DFT results

- Mo(N(CH3)2)4 adsorbed on Si-terminated tetragonal MoSi2(112): detailed balance with unit sticking on optB88-vdW//rev-vdW-DF2 (remark: the same calculation in rev-vdW-DF2 missed its lab check on binding energies; some starts fell apart, so it may be short-lived) log10 of the desorption rate constant in s⁻¹ at 200 °C -9.1, log10 of the desorption rate constant in s⁻¹ at 300 °C -3.5, log10 of the desorption rate constant in s⁻¹ at 400 °C 0.4
- H-decorated V_O near the interface between amorphous SiO$_2$ and the ($\bar{2}$01) face of β-Ga$_2$O$_3$, depth 1.0 Å in β-Ga$_2$O$_3$ (from interface 1): HISS (remark: one site in one model; a nearby site is lower; a lower state of another sort isn't counted; the passivant doesn't stay bonded at the defect; includes a wider rearrangement of the stack; its depth differs with its charge; not checked against measurements) passivation reaction energy (negative if exothermic) exchanging atoms with H2 molecules (Fermi level at mid-gap of β-Ga2O3) -2.45 eV